Computed values

Task: estimate the DFT-LDA result for Heusler MnCo2Si (Fm-3m).
Answer: near-Fermi-level density of states (DOS, window half-width ≈ 0.4 eV) 0.516 states/eV per atom, degree of spin polarisation around EF 20.11 % and highest spin moment of any atom 2.797 μB
Experiment gives it an ordered moment of 3.6 μB (L21, for Mn).

Task: estimate the r2SCAN meta-GGA result for a neutral missing nickel atom in NiHg4 (Im-3m) (25-atom supercell).
Answer: near-Fermi-level density of states (DOS, window half-width ≈ 0.4 eV) 0.365 states/eV per atom

Task: estimate the MS-PBEl result for a neutral missing tellurium atom (site 4 of 7) in Zr3TiSeTe7 (P3m1) (36-atom supercell).
Answer: near-Fermi-level density of states (DOS, window half-width ≈ 0.4 eV) 0.479 states/eV per atom

Task: estimate the MS-B86bl result for a neutral missing palladium atom (site 2 of 3) in Pd5Au2Ag (Pbam) (32-atom supercell).
Answer: near-Fermi-level density of states (DOS, window half-width ≈ 0.4 eV) 1.094 states/eV per atom

Task: estimate the BEEF-vdW result for manganese replacing titanium (3-fold site) in WTiC2 (P31m) (1/9 substitution).
Answer: near-Fermi-level density of states (DOS, window half-width ≈ 0.4 eV) 0.465 states/eV per atom

Task: estimate the DFT (PBEsol) result for CaFePC (P4/nmm).
Answer: near-Fermi-level density of states (DOS, window half-width ≈ 0.4 eV) 0.743 states/eV per atom, degree of spin polarisation around EF -44.09 % and highest spin moment of any atom 0.827 μB

Q: What does DFT (PBEsol) give for cobalt replacing iron (8-fold site) in Fe3Ni (P2/m) (16.7% Co doping)?
A: The near-Fermi-level density of states (DOS, window half-width ≈ 0.4 eV) is 0.986 states/eV per atom, the degree of spin polarisation around EF is -39.74 %, the total magnetization of the cell is 15.79 μB and the highest spin moment of any atom is 2.585 μB.

Q: What does HSE06 hybrid DFT give for Ti6CuGa2 (P-62m)?
A: The near-Fermi-level density of states (DOS, window half-width ≈ 0.4 eV) is 0.714 states/eV per atom, the modulus of rigidity (Hill average) is 76.06 GPa, the modulus of elasticity (Hill average) is 192.6 GPa, the elastic stiffness c11 is 231.7 GPa, the elastic stiffness c12 is 104.8 GPa and the elastic stiffness c13 is 86.09 GPa.

Q: What does HSE06 hybrid DFT give for palladium replacing iridium in IrAl3 (P63/mmc) (5.56% Pd doping)?
A: The near-Fermi-level density of states (DOS, window half-width ≈ 0.4 eV) is 0.177 states/eV per atom.

Q: What does DFT (PBEsol) give for In substituting for Pt (next to 6 Te) in mitrofanovite Pt3Te4 (R-3m) (1 in 12)?
A: The near-Fermi-level density of states (DOS, window half-width ≈ 0.4 eV) is 0.385 states/eV per atom.

Q: What does DFT (PBEsol) give for Ca10PbSb5 (C2/m) (dopants on nearby sites) (remark: doubtful: the average over energy may be far from the value at the Fermi level itself, and can even change the other way)?
A: The near-Fermi-level density of states (DOS, window half-width ≈ 0.4 eV) is 0.325 states/eV per atom.

Task: estimate the r2SCAN+D3(BJ) result for nitrogen replacing oxygen (site 2 of 5) in TaTi5O12 (C2/m) (1/24 substitution).
Answer: near-Fermi-level density of states (DOS, window half-width ≈ 0.4 eV) 0.401 states/eV per atom

Task: estimate the HSE06 hybrid DFT result for a neutral Hf vacancy (6-fold site) in Hf2Pd (Fd-3m) (24-atom cell).
Answer: near-Fermi-level density of states (DOS, window half-width ≈ 0.4 eV) 0.735 states/eV per atom

Task: estimate the DFT-LDA result for MoSi (P4/nmm).
Answer: near-Fermi-level density of states (DOS, window half-width ≈ 0.4 eV) 0.372 states/eV per atom

Task: estimate the r2SCAN+D3(BJ)-ATM result for tin replacing indium in Cu4In (C2/c) (1/6 substitution).
Answer: near-Fermi-level density of states (DOS, window half-width ≈ 0.4 eV) 0.283 states/eV per atom

Q: What does rVV10 give for germanium replacing selenium in 1T-vanadium(IV) selenide (1/18 substitution)?
A: The near-Fermi-level density of states (DOS, window half-width ≈ 0.4 eV) is 0.688 states/eV per atom, the degree of spin polarisation around EF is 7.45 %, the total magnetization of the cell is 4.921 μB and the highest spin moment of any atom is 1.119 μB.

Task: estimate the BEEF-vdW result for Zn substituting for Ge in ScAlGe (I4/mmm) (1 in 10).
Answer: near-Fermi-level density of states (DOS, window half-width ≈ 0.4 eV) 0.401 states/eV per atom

Task: estimate the DFT (PBEsol) result for aluminum replacing zinc in ordered SrMg0.8Zn0.2 (P4/mmm) (1/4 substitution).
Answer: near-Fermi-level density of states (DOS, window half-width ≈ 0.4 eV) 0.835 states/eV per atom

Task: estimate the r2SCAN+D3(BJ) result for HfTi5Te18 (P1).
Answer: near-Fermi-level density of states (DOS, window half-width ≈ 0.4 eV) 0.328 states/eV per atom and ΔE_mix vs. P21/m HfTe3 and P21/m TiTe3 2.979 meV/atom

Q: What does r2SCAN meta-GGA give for Sc2Pt2Ga3Al (Cm)?
A: The near-Fermi-level density of states (DOS, window half-width ≈ 0.4 eV) is 0.362 states/eV per atom.

Task: estimate the r2SCAN meta-GGA result for tantalum replacing cobalt in Heusler TiCo2Al (Fm-3m) (12.5% Ta doping).
Answer: near-Fermi-level density of states (DOS, window half-width ≈ 0.4 eV) 0.442 states/eV per atom, degree of spin polarisation around EF 31.83 % and highest spin moment of any atom 1.132 μB

Q: What does DFT-LDA give for a neutral missing silver atom in Sc2Zr2Ag (I4/mmm) (25-atom supercell)?
A: The near-Fermi-level density of states (DOS, window half-width ≈ 0.4 eV) is 1.333 states/eV per atom.

Task: estimate the r2SCAN meta-GGA result for La5In3 (I4/mcm).
Answer: near-Fermi-level density of states (DOS, window half-width ≈ 0.4 eV) 1.016 states/eV per atom

Task: estimate the r2SCAN meta-GGA result for a neutral missing tungsten atom in Ti2WRu (P4/mmm) (32-atom supercell).
Answer: near-Fermi-level density of states (DOS, window half-width ≈ 0.4 eV) 0.871 states/eV per atom

Q: What does rMS-RPBEl give for Li substituting for In in rock-salt InAs (Fm-3m) (1 in 16)?
A: The near-Fermi-level density of states (DOS, window half-width ≈ 0.4 eV) is 0.539 states/eV per atom.

Q: What does r2SCAN meta-GGA give for a neutral missing tantalum atom (next to 2 Fe, 6 Nb and 6 Ta) in Ta3Nb2Fe (Cmmm) (24-atom supercell)?
A: The near-Fermi-level density of states (DOS, window half-width ≈ 0.4 eV) is 1.079 states/eV per atom, the degree of spin polarisation around EF is 3.55 %, the total magnetization of the cell is 3.313 μB and the highest spin moment of any atom is 2.291 μB.

Task: estimate the SG4 result for indium(III) antimonide-IV (Cmcm).
Answer: near-Fermi-level density of states (DOS, window half-width ≈ 0.4 eV) 0.362 states/eV per atom

Q: What does TPSS give for germanium replacing tin in ScRuPtSn (I-4m2) (1/8 substitution)?
A: The near-Fermi-level density of states (DOS, window half-width ≈ 0.4 eV) is 0.291 states/eV per atom.

Task: estimate the HSE06 hybrid DFT result for a neutral missing silver atom in Mg4PdAg2Sn (R-3m) (32-atom supercell).
Answer: near-Fermi-level density of states (DOS, window half-width ≈ 0.4 eV) 0.249 states/eV per atom

Task: estimate the DFT-LDA result for the neutral aluminum self-interstitial in ScPtAl (Pnma) (24-atom supercell).
Answer: near-Fermi-level density of states (DOS, window half-width ≈ 0.4 eV) 0.540 states/eV per atom

Task: estimate the r2SCAN meta-GGA result for aluminum replacing germanium (4-fold site) in Ca2Pd4SnGe3 (C222) (1/9 substitution).
Answer: near-Fermi-level density of states (DOS, window half-width ≈ 0.4 eV) 0.436 states/eV per atom

Task: estimate the rev-vdW-DF2 result for indium replacing magnesium (site 2 of 2) in SrMg2Pt (R3m) (12.5% In doping).
Answer: near-Fermi-level density of states (DOS, window half-width ≈ 0.4 eV) 0.514 states/eV per atom